{"formula": "Pd1 Sc1", "sg": "Cmcm, orthorhombic", "case": "(010) slab, 9.8 Å film", "xc": "r2SCAN+D3(BJ)-ATM", "work function φ [eV]": 3.44}
{"formula": "Cu6InSn", "sg": "P-6m2", "case": "(11-20) surface, 5.4 Å film", "xc": "r2SCAN", "work function φ [eV]": 4.43}
{"formula": "C3 Ta2 Y2", "sg": "C2/m, monoclinic", "case": "(001) slab, 5.4 Å film", "xc": "HSE06", "work function φ [eV]": 3.90}
{"formula": "Au1 Ti1 Zn2", "case": "film, in (110) orientation,, about 9 Å thick, with Cd for the outermost Zn", "xc": "rVV10", "work function φ [eV]": 4.68}
{"formula": "Ga2 In2 S1 Te3", "sg": "R3m, rhombohedral", "case": "(11-20) slab, 8.3 Å film", "xc": "AM05", "work function φ [eV]": 4.28}
{"formula": "Hf1 Ir1 Mo1 Zr1", "sg": "F-43m, cubic", "case": "(110) slab, 4.6 Å film", "xc": "HSE06", "work function φ [eV]": 4.12}
{"formula": "Ag3 Cu2", "sg": "P4mm, tetragonal", "case": "(110) slab, 6.1 Å film", "xc": "PBEsol", "work function φ [eV]": 4.60}
{"formula": "Au1 La8 Zn2", "sg": "C2/m, monoclinic", "case": "(100) slab, 9.0 Å film", "xc": "r2SCAN+D3(BJ)", "work function φ [eV]": 2.90}
{"formula": "S3 Sn1 Te1 Zr1", "case": "nanosheet", "xc": "PBEsol", "remark": "doubtful", "work function φ [eV]": 5.57}
{"formula": "NiYb", "case": "(010) film, about 10 Å thick, with Ag for the outermost Ni", "xc": "r2SCAN", "work function φ [eV]": 3.36}
{"formula": "Mo6 Nb2 Ti1", "sg": "P-1, triclinic", "case": "(010) slab, 13.3 Å film", "xc": "mTASK", "remark": "doubtful: the run may have ended in a false, metastable or unconverged electronic or spin state", "work function φ [eV]": 3.96}
{"formula": "Bi2 Ga1 Hf3 Zr3", "sg": "P-62m, hexagonal", "case": "(10-10) slab, 13.2 Å film", "xc": "PBEsol", "work function φ [eV]": 3.75}